Simulation summary

| Crystal | Symmetry | System | Method | Remark | Result |
|---|---|---|---|---|---|
| MgZn7O8 | Cm | Nd on Zn's site, site 2a at 0.09 0 0.67 | r2SCAN with HSE06 band edges | 4f levels left out | donor level (+/0) above Ev 2.77 eV; donor level (+/0) below Ec 0.04 eV |
| KSi2P3 | C2/c | Ge on the P site (Ge_P), Wyckoff position 8f (0.13, 0.19, 0.32) | DFT-HSE06 | - | donor level (+/0) above Ev 0.36 eV; donor level (+/0) below Ec 1.33 eV; acceptor level (0/-) above Ev 0.93 eV; acceptor level (0/-) below Ec 0.75 eV |
| W2SeS3 | Pm | Nb on the W site (Nb_W), 1a site at (0, 0, 0) | DD-RSH-CAM | - | acceptor level (0/-) above Ev 0.10 eV; acceptor level (0/-) below Ec 1.47 eV |
| Ba2ZnMoO6 | Fm-3m | Zn on Ba's site | DFT-HSE06 | - | transition level (2+/0) above Ev 0.91 eV; transition level (2+/0) below Ec 2.71 eV; acceptor level (0/-) above Ev 3.47 eV; acceptor level (0/-) below Ec 0.16 eV |
| InNbO4 | P2/c | interstitial In | DFT-HSE06 | - | triple donor level (3+/2+) above Ev 3.70 eV; triple donor level (3+/2+) below Ec 1.17 eV; double donor level (2+/+) above Ev 3.96 eV; double donor level (2+/+) below Ec 0.92 eV |
| ZrSiO4 | I41/amd | P on the Si site (P_Si) | PBE0 | - | transition level (+/-) above Ev 6.00 eV |
| Ca2B6O11 | P21/c | O interstitial (O_i) | DD-RSH-CAM | further charges may be stable | acceptor level (0/-) above Ev 4.29 eV; acceptor level (0/-) below Ec 5.67 eV; double acceptor level (-/2-) above Ev 5.61 eV; double acceptor level (-/2-) below Ec 4.35 eV |
| Sc2CF2 | P-3m1 | Mg on the Sc site (Mg_Sc) | DFT-HSE06 | - | acceptor level (0/-) above Ev 0.46 eV; acceptor level (0/-) below Ec 1.39 eV |
| CdSiAsP | I212121 | Cd vacancy | r2SCAN with HSE06 band edges | - | transition level (2+/0) above Ev 0.04 eV; transition level (2+/0) below Ec 1.81 eV; transition level (0/2-) above Ev 0.33 eV; transition level (0/2-) below Ec 1.51 eV |
| La4N2Se3 | C2/c | Se vacancy, site 4e at 0 0.4 0.25 | DFT-HSE06 | further charges may be stable | double donor level (2+/+) above Ev 1.72 eV; double donor level (2+/+) below Ec 0.67 eV |
| GaAlP2 | R3m | Cr on the Ga site (Cr_Ga) | r2SCAN with HSE06 band edges | - | donor level (+/0) above Ev 0.60 eV; donor level (+/0) below Ec 1.66 eV; acceptor level (0/-) above Ev 1.42 eV; acceptor level (0/-) below Ec 0.85 eV; double acceptor level (-/2-) above Ev 2.16 eV; double acceptor level (-/2-) below Ec 0.10 eV |
| Sr2GaNbO6 | I4/m | La on the Sr site (La_Sr) | DFT-HSE06 | further charges may be stable | donor level (+/0) above Ev 4.35 eV; donor level (+/0) below Ec 0.60 eV |
| Sr2ZnP2 | Ibam | Li on the Sr site (Li_Sr) | DFT-HSE06 | - | acceptor level (0/-) above Ev 0.02 eV; acceptor level (0/-) below Ec 1.38 eV |
| half-Heusler ScNiSb | F-43m | Se on Sb's site | DD-RSH-CAM | - | donor level (+/0) above Ev 0.08 eV; donor level (+/0) below Ec 0.03 eV |
| InGaZnO4 | P2/m | Li on Zn's site next to interstitial F, an ordered alloy | PBE0 | Li_Zn–F_i(+2) can rearrange into a lower defect; Li_Zn–F_i can rearrange into a lower defect | double donor level (2+/+) above Ev 0.46 eV |
| MgAgSb | I-4c2 | Te on the Sb site (Te_Sb) | DFT-HSE06 | further charges may be stable | donor level (+/0) above Ev 0.30 eV; donor level (+/0) below Ec 0.00 eV |
| PtO2N2 | R-3m | O vacancy (V_O) | r2SCAN+rVV10 with HSE06 band edges | - | acceptor level (0/-) above Ev 2.33 eV; acceptor level (0/-) below Ec 1.02 eV; double acceptor level (-/2-) above Ev 3.31 eV; double acceptor level (-/2-) below Ec 0.04 eV |
| Ba4Ta2O9 | P63/m | Cl on O's site, site 12i at 0.11 0.36 0.61 | DFT-HSE06 | further charges may be stable | donor level (+/0) above Ev 4.33 eV; donor level (+/0) below Ec 1.26 eV; acceptor level (0/-) above Ev 4.87 eV; acceptor level (0/-) below Ec 0.72 eV |
| AgZnGaTe3 | Cm | Ag vacancy (V_Ag) | DD-RSH-CAM | - | acceptor level (0/-) above Ev 0.03 eV; acceptor level (0/-) below Ec 1.21 eV |
| defect chalcopyrite ZnAl2Te4 | - | Li on the Zn site (Li_Zn) | DD-RSH-CAM | - | acceptor level (0/-) above Ev 0.09 eV; acceptor level (0/-) below Ec 2.61 eV |
| MgB2C2 | Cmce | C vacancy (V_C), Wyckoff position 8f (0, 0.08, 0.77) | r2SCAN with HSE06 band edges | further charges may be stable | double donor level (2+/+) above Ev 0.92 eV; double donor level (2+/+) below Ec 0.97 eV; donor level (+/0) above Ev 1.29 eV; donor level (+/0) below Ec 0.60 eV |
| C14H14N12O6Zn | P-1 | S on the O site (S_O), Wyckoff position 2i (0.06, 0.77, 0.06) | r2SCAN+rVV10 with HSE06 band edges | - | donor level (+/0) above Ev 0.52 eV; donor level (+/0) below Ec 3.62 eV |
| 1T-HfS2 | - | Hf interstitial (Hf_i) | DFT-HSE06 | further charges may be stable | double donor level (2+/+) above Ev 1.78 eV; double donor level (2+/+) below Ec 0.10 eV; donor level (+/0) above Ev 1.86 eV; donor level (+/0) below Ec 0.02 eV |
| ZrO2 | P42/nmc | interstitial Na | r2SCAN with HSE06 band edges | further charges may be stable | donor level (+/0) above Ev 5.24 eV; donor level (+/0) below Ec 0.46 eV |
| AgCd2AlTe4 | I-42m | Ag vacancy (V_Ag) | DD-RSH-CAM | - | acceptor level (0/-) above Ev 0.06 eV; acceptor level (0/-) below Ec 2.17 eV |
| orthorhombic CaSiN2 | - | N interstitial (N_i) | DFT-HSE06 | further charges may be stable | transition level (3+/+) above Ev 0.41 eV; transition level (3+/+) below Ec 4.34 eV; donor level (+/0) above Ev 0.96 eV; donor level (+/0) below Ec 3.78 eV; acceptor level (0/-) above Ev 1.96 eV; acceptor level (0/-) below Ec 2.79 eV |
| Sn(SO3)2 | P21/c | Sb on the Sn site (Sb_Sn) | DFT-HSE06 | - | transition level (+/-) above Ev 2.35 eV; transition level (+/-) below Ec 2.03 eV |
| chalcopyrite ZnGeAs2 | I-42d | Al on the Zn site (Al_Zn) | DFT-HSE06 | further charges may be stable | donor level (+/0) above Ev 1.03 eV; donor level (+/0) below Ec 0.00 eV |
| GeS2 | P42/nmc | Al on the Ge site (Al_Ge) | DFT-HSE06 | further charges may be stable | acceptor level (0/-) above Ev 0.54 eV; acceptor level (0/-) below Ec 1.72 eV |
| CdZn3Se4 | P-43m | In on Cd's site | DFT-HSE06 | - | donor level (+/0) above Ev 2.08 eV; donor level (+/0) below Ec 0.02 eV |
| Ag2In2TeSe3 | C2 | interstitial H atom (H_i) | DFT-HSE06 | - | donor level (+/0) above Ev 0.92 eV; donor level (+/0) below Ec 0.01 eV |
| MgZnSe2 | Pmc21 | Se interstitial (Se_i) | DFT-HSE06 | further charges may be stable | transition level (0/2-) above Ev 2.81 eV; transition level (0/2-) below Ec 0.19 eV |